Calculations on monoclinic In5AlP6 in Pm with DFT (PBE) yield a formation energy of -0.3 eV per atom. Calculations on a 2D form of trigonal SnSSe in P3m1 (5-layer slab) with DFT (LDA) (remark: doubtful) yield an ionisation energy of 6.3 eV.